[MS-B86bl] BaSrZnAl intermetallic in R3m, #160: average DOS within approximately ±0.4 eV of the Fermi level = 0.920 states/eV per atom